First-principles data

DFT-PBEsol run on orthorhombic PdGe, (010) in-plane biaxial strain of +2%, no out-of-plane cell relaxation finished: mean NN distance = 2.506 angstrom, minimum distance from Pd to its nearest neighbors = 2.506 angstrom, distance from palladium to the furthest atom in its first coordination sphere = 3.006 angstrom